Computed values

DFT (PBEsol) gives TiRhAs [F-43m, no. 216] a lowest Γ-point phonon frequency excluding acoustic modes (imaginary reported as negative) of 220.8 cm-1, a relative permittivity ε<sub>r</sub> (electronic contribution, averaged over directions) of 18.57, a long-wavelength refractive index n<sub>∞</sub> averaged over polarisation directions of 4.309 and a birefringence (n<sub>e</sub> − n<sub>o</sub>) of 0.000.

HSE06 hybrid DFT gives CoSi [R-3m] a calculated VBM–CBM gap of 0.00 eV.

DFT (PBEsol) gives ZrPtGe [Pnma] an average DOS within approximately ±0.4 eV of the Fermi level of 0.283 states/eV per atom.

r2SCAN meta-GGA gives the (100) surface of CaZn2Al2 [I4/mmm] (8.2 Å film) an average nearest-neighbour interatomic distance of 2.645 Å, a film thickness (nucleus to nucleus) of 6.357 Å and a minimum interatomic distance of 2.439 Å.

DFT (PBEsol) predicts that the (100) face of BaNi<sub>2</sub>Si [Pmmn, no. 59] (10.0 Å thick) has a calculated VBM–CBM gap of 0.00 eV.

HSE06+D3 predicts that a two-dimensional structure of Sn<sub>4</sub>GeSe<sub>10</sub> [C2/m, no. 12] (2 layers thick) has a calculated E<sub>g</sub>^dir of 1.208 eV.

r2SCAN meta-GGA predicts that Ga<sub>3</sub>PAsSb [Cmc2<sub>1</sub>, no. 36] has a V/N of 23.7 Å³ per atom.

DFT (PBEsol) gives a neutral Pt-site vacancy in half-Heusler YbPtSb (24 atoms/cell) an average DOS within approximately ±0.4 eV of the Fermi level of 5.583 states/eV per atom.

mTASK predicts that Rb<sub>4</sub>PtP<sub>2</sub> [C2/m, no. 12] has an average DOS within approximately ±0.4 eV of the Fermi level of 0.779 states/eV per atom.

r2SCAN meta-GGA gives the (100) face of BaSn<sub>2</sub>Ge<sub>2</sub> [I4/mmm, no. 139] (9.8 Å thick) a work function of 3.50 eV.

optPBE-vdW gives a film, in (10-10) orientation, of Zr<sub>6</sub>VGa<sub>2</sub> (~13 Å thick, indexed on the ordered crystal's axes, outermost Ga replaced by In) an average DOS within approximately ±0.2 eV of the Fermi level of 1.204 states/eV per atom.

r2SCAN meta-GGA gives the (100) surface of PtPdZn4 [C2/m] (4.1 Å film) an average DOS within approximately ±0.2 eV of the Fermi level of 0.361 states/eV per atom.

PBEsol+DMFT gives Pt incorporated on the Rh sublattice in Zr<sub>6</sub>RhSn [Pm-3, no. 200] (sublattice concentration 1/4) a maximum long-time d-shell magnetic moment in the paramagnetic phase of 0.026 Bohr magnetons and a largest instantaneous d-shell magnetic moment of 1.262 Bohr magnetons.

r2SCAN+D3(BJ) gives Bi₂SSeTe [Pm] a hole effective mass m<sub>h</sub>* harmonically averaged over directions of 0.277 m_e.

TM predicts that a two-dimensional structure of TiSnSe<sub>4</sub> [C2/m, no. 12] (number of layers: 1) (remark: doubtful: the cells may differ in a second way, such as a distortion that only some of them made, so their differences needn't come from the stated change) has a work function of 5.81 eV.

HSE03 gives a film, in (10-10) orientation, of Rb<sub>2</sub>LiCrI<sub>6</sub> (~14 Å thick, indexed on the ordered crystal's axes, outermost I replaced by Br) a net magnetization of 0.30 Bohr magnetons per atom.